compound, system, method, remark, ⁶⁷Zn NMR quadrupolar coupling parameter C_Q [MHz]
a-InGaZnO4 obtained at a quenching rate of 3 K ps⁻¹, "Zn atom (bonded to 4 O at 1.90 to 2.06 Å), no defects, quench #1", HSE06 on r2SCAN geometries, such values missed their lab check; a learned potential made the glass, -25.2